Simulation summary

monolayer SnGeTe₂ in the SnS structure, Ge and Te on top, Sn and Te at the bottom, in a form with no polar shift, on its own relaxed lattice / r²SCAN (remark: not checked against measurements) / energy relative to the polar form: 93.46 meV per 4-atom cell
an SnS-type monolayer of SnSiSe2 (Si and Se above, Sn and Se below), in a form with the cell's two metals shifted opposite ways, on the polar form's lattice / r²SCAN (remark: not checked against measurements; the gap closes away from the polar form, so it's sensitive to the k-mesh) / energy relative to the polar form: 222.75 meV per 4-atom cell